{"compound": "A-type La₂O₃", "system": "hafnium-zirconium pair (Hf_La–Zr_La), charge +1, spin 1/2, about Cs symmetry, nucleus: La with 7 O at 2.36 to 2.79 Å, 6.49 Å from the atom with the most spin, mean of 2 alike", "method": "DD-PBE0 on HSE06 geometries", "remark": "this charge is never the stable one; the isotropic part lacks core polarization", "isotropic ¹³⁹La hyperfine coupling a [MHz]": 14.4, "axial ¹³⁹La hyperfine coupling b (A∥ = a + 2b) [MHz]": -0.25}